First-principles data

ωB97M-V//ωB97X-D3(BJ) predicts that gas-phase Ru⁻ formation from Ru(OH)⁻ by OH elimination (remark: not checked against measurements; unsure, as CCSD(T) disagrees; a ground state's spin is unsure; an atom's spin-orbit lowering may be too small) has an energy change on dissociation at 0 K of 3.34 eV.
ωB97M-V//ωB97X-D3(BJ) gives the gas-phase dissociation GeH2(OMe)2⁺ → GeH(OMe)2 + H⁺ (remark: not checked against measurements) an energy change on dissociation at 0 K of 7.46 eV.
ωB97M-V//ωB97X-D3(BJ) predicts that the gas-phase dissociation AlH(SiMe3)⁻ → AlH + SiMe3⁻ (remark: not checked against measurements) has an energy change on dissociation at 0 K of 1.75 eV.
ωB97M-V//ωB97X-D3(BJ) gives the gas-phase dissociation Ti(C5Me5)(OMe)2⁻ → Ti(C5Me5)(OMe)⁻ + OCH3 (remark: not checked against measurements; a ground state's spin is unsure; more diffuse functions might bind the anion more; the ion is at best metastable) an energy change on dissociation at 0 K of 4.27 eV.